First-principles data

According to BEEF-vdW, HgRu3SiGe [I4/mmm, no. 139] has a heat of formation of -0.09 eV atom⁻¹.
According to r2SCAN+rVV10, InSiTe3 [P-31m, no. 162] has a heat of formation of -0.30 eV atom⁻¹.
At the DFT-HSE06 level, NiTa5 [C2/m, no. 12] shows a heat of formation of -0.02 eV atom⁻¹.
According to DFT-PBEsol, H-phase AlTi2C has a heat of formation of -0.77 eV atom⁻¹.
At the optB86b-vdW level, Ni2Pt3RuW2 [Fmmm, no. 69] (remark: doubtful: it includes the strain energy of another functional's geometry) shows a heat of formation of -0.06 eV atom⁻¹.
At the PBEsol+D3(BJ) level, CdLi2Cl2Br2 [Cmmm, no. 65] shows a heat of formation of -1.68 eV atom⁻¹.
At the PET-OMat-S (machine-learned potential) level, BiCuBaTe3 [P2_1/m, no. 11] shows a heat of formation of -0.69 eV atom⁻¹.
At the PET-OMAD-S+D3(BJ) (machine-learned potential) level, VAu3SSe3 [R3m, no. 160] shows a heat of formation of -0.11 eV atom⁻¹.
Experimentally, Mg2SiO4 (forsterite, Pnma) has a formation enthalpy of -3.2232 eV/atom (298 K). According to DFT-PBEsol, Mg2SiO4 [P-3m1] has a heat of formation of -2.87 eV atom⁻¹.
At the MACE-MPA-0+D3(BJ) (machine-learned potential) level, CaSr3S2O2 [Cmmm, no. 65] shows a heat of formation of -2.42 eV atom⁻¹.
At the DFT-PBEsol level, Cd2Al4Ca3 [P-62m, no. 189] shows a heat of formation of -0.27 eV atom⁻¹.
According to DFT-r2SCAN, TiHf2Te3H6 [Cm, no. 8] has a heat of formation of -0.52 eV atom⁻¹.